Calculated properties

Calculations on defect complex of N_O and H near the interface of amorphous HfO2 on amorphous In2O3 (0.6 Å into the amorphous In2O3 from interface 1) with HISS (remark: one site in one model; includes a wider rearrangement of the stack; not checked against measurements) yield an energy released on binding a free H atom, with the defect in charge state +2 both before and after of 3.55 eV. Calculations on V_O–H complex near the a-SiO2/a-InGaZnO4 interface (5.6 Å into the amorphous SiO2 from interface 1) with HSE06 (remark: one site in one model; a lower state of another sort isn't counted; not checked against measurements) yield a detachment energy of hydrogen as a free atom when the Fermi level lies at the conduction band edge of amorphous InGaZnO4 of 3.44 eV.